According to r²SCAN+rVV10, orthorhombic PdSe2 (Pbca) has a formation enthalpy of -0.31 eV atom⁻¹.
According to r²SCAN, the Si_As–Hᵢ complex in GaAs has a complex binding energy for Si_As′ + Hᵢ• -> (Si_As–Hᵢ)× (energy cost of separating the pair) of 0.89 eV.
According to HSE, the (001) face of Ca₂O₂F₂ (C2/m) (top layer F, then Ca, from the bulk band edges) has an electron affinity (EA) of 0.60 eV.
According to r²SCAN+U+rVV10, Ni₂CdCl₆ (P3̄1m) has a layer exfoliation energy of 12.8 meV/Å², an exfoliation energy per atom of 48 meV atom⁻¹, an exfoliation energy from a more stable stacking of 13.4 meV/Å² and a monolayer E_vac − E_VBM of 7.92 eV.
According to r²SCAN+rVV10 with HSE06 band edges, PdGeS3 (C2/m) has a p-type Fermi-level pinning energy relative to the valence band maximum of 0.05 eV and an n-type Fermi-level limit below the conduction band edge of -0.12 eV.
At the r²SCAN with HSE06 band edges level, C_N in TiMg₃SrN₄ (I4₁/a) (16f site at (0.08, 0.08, 0.69)) shows a (+/0) defect level above the top of the valence band of 0.73 eV, a (+/0) defect level below the bottom of the conduction band of 2.86 eV, a (0/−) defect level above the top of the valence band of 1.46 eV and a (0/−) defect level below the bottom of the conduction band of 2.14 eV.
According to r²SCAN, the (103) face of Rh₂UGe₂ (I4/mmm) (top layer Rh, then Ge) has an average surface stress (fxx + fyy)/2 (positive in tension) of -0.4 N/m.
According to r²SCAN, a neutral Ti vacancy in Ti3O (P-31c) (Ti-rich) has an energy of formation with atoms fixed at their unrelaxed positions of 3.29 eV and a change in net magnetisation of 0.0 μB.
According to r²SCAN, the (101̄1) face of NbNaN₂ (R3̄m) (top layer a half layer of Na, then N) has an average surface stress (fxx + fyy)/2 (positive in tension) of -1.2 N/m.
At the r²SCAN+U level, the (001) face of FeDyO₃ (Pnma) (top layer 2 O, then O) shows a displacement of surface oxygen atoms away from the middle of the slab of -0.20 Å.
At the HSE level, the (010) face of K₂Cu₃Se₄O₁₂ (P1̄) (top layer K, then O, from the bulk band edges) shows an electron affinity (EA) of 2.79 eV.
According to r²SCAN, the (100) surface of SrSe2O5 (P-1) (ending in O over O and 2 Se) has a surface energy σ of 0.36 J/m^2.
According to r²SCAN, the (101) face of Mn₂Ba₂OSe₂F₂ (I4/mmm) (top layer a half layer of MnO, then Ba, from the bulk band edges) has a VBM depth below vacuum of 2.84 eV.
According to HSE, the (010) face of Cu₄CaSr₃O₈ (Pmmm) (top layer a half layer of Cu₄O₄, then Sr₃CaO₄, from the bulk band edges) has an electron affinity (EA) of 2.98 eV.
According to HSE, the (101) face of Al₂BaO₄ (P2₁2₁2₁) (top layer O, then 2 Al, from the bulk band edges) has a VBM depth below vacuum of 7.67 eV.
At the DD-RSH-CAM level, F on S's site in ZrS3 (P21/m) (site 2e at 0.74 0.25 0.45) shows a (+/0) defect level above the top of the valence band of 2.12 eV and a (+/0) defect level below the bottom of the conduction band of 0.12 eV.
According to r²SCAN, the (112̄1) face of ZrNiAl-type SnPdYb (top layer 2 Pd, then 2 Yb and, on the other side, top layer PdSn, then Yb) has an average surface formation energy of 0.94 J/m^2 and a half the trace of the mean surface stress tensor (tensile positive) of 1.1 N/m.
According to r²SCAN+rVV10, Hg₄TeSeS₂ (I4̄2m) has a theoretical Eg (with SOC) of 0.00 eV.
According to r²SCAN+rVV10, MnNi₂Se₃ (P2₁/m) has a layer thickness between outermost atomic planes of 3.28 Å, an interlayer distance in the bulk crystal of 5.96 Å and a closest interlayer contact distance of 3.54 Å.
At the r²SCAN with HSE06 band edges level, Ni_Ba in NiAs-type BaO (P6₃/mmc) (growth conditions most conducive to defect formation) shows a formation energy (EF = Eg/2) of 1.87 eV.
At the r²SCAN level, the (110) face of CuNa₂As (Cmcm) (top layer Na, then As) shows a theoretical Eg,surf of 0.86 eV.
According to DD-RSH-CAM, N vacancy in Mg2GaPN4 (Pmn21) (site 4b at 0.22 0.81 0.09) (remark: further charges may be stable) has a (0/−) defect level above the top of the valence band of 3.59 eV and a (0/−) defect level below the bottom of the conduction band of 1.32 eV.
According to r²SCAN+rVV10, the (011) face of V₂O₅ (Pnma) (top layer O, then V, from the bulk band edges) has an electron affinity (EA) of 6.43 eV. Measurements on V2O5 (Pmmn) find an electron affinity of 6.46 eV.
At the r²SCAN level, the (101) face of AlCu (Pmma) (top layer Al, then Cu) shows a work function Φ of 4.36 eV.